DFT results

formula & space group & case & theory & remark & PL FWHM (300 K, hole capture, initial charge 0) [eV] \\
\hline
indium aluminum arsenide InAl3As4 & P-43m & C_Al center, an ordered alloy & hybrid DFT (HSE06) & this method missed its lab check on levels & 0.25 \\